KPuSn$_{2}$Br$_{8}$ [#10] was studied in r²SCAN+rVV10, where its site moments (Pu) equals 4.81 μB.